Calculated properties

formula & symmetry & system & functional & mean distance from Ga to its 4 nearest neighbours [Å] & mean distance from Al to its 4 nearest neighbours [Å] \\
\hline
In2AlGaP2As2 & Pm, #6 & 1/1 SL & PBE & 2.488 & 2.473 \\